Calculated properties

crystal & system & theory & remark & result \\
\hline
gaseous ZrCl(OH)3 & name: chlorotrihydroxozirconium & PBE0-D3(BJ)//ωB97X-D3(BJ) & not checked against measurements; the ion is at best metastable; a dipole-bound anion wouldn't show in this basis & adiabatic electron affinity -0.01 eV \\
gaseous SbMe2(NHMe) & name: dimethyl(methylamido)antimony & r2SCAN-D4//ωB97X-D3(BJ) & not checked against measurements; the ion is at best metastable & adiabatic electron affinity -0.51 eV; anion vertical detachment energy 0.58 eV \\
gaseous NiPr & name: isopropylnitrene & ωB97M-V//ωB97X-D3(BJ) & - & adiabatic electron affinity 0.26 eV \\
gaseous HfF4(OMe2) & name: (dimethyl ether)tetrafluorohafnium & PBE0-D3(BJ)//ωB97X-D3(BJ) & not checked against measurements; the ion is at best metastable; a dipole-bound anion wouldn't show in this basis & adiabatic electron affinity -0.30 eV \\
gaseous Ir(PMe3) & name: (trimethylphosphine)iridium & CCSD(T)//ωB97X-D3(BJ) & not checked against measurements; a ground state's spin is unsure; more diffuse functions might bind the anion more; the ion is at best metastable & adiabatic electron affinity 0.41 eV; anion vertical detachment energy 0.47 eV \\
gaseous BF2(py) & name: difluoro(pyridine)boron & ωB97M-V//ωB97X-D3(BJ) & not checked against measurements & adiabatic electron affinity 0.45 eV \\
gaseous Ni(CO)3(py) & name: tricarbonyl(pyridine)nickel & ωB97M-V//ωB97X-D3(BJ) & not checked against measurements & adiabatic electron affinity 0.31 eV; anion vertical detachment energy 0.40 eV \\
gaseous P(iPr) & name: isopropylphosphorus & ωB97M-V//ωB97X-D3(BJ) & not checked against measurements & adiabatic electron affinity 0.82 eV \\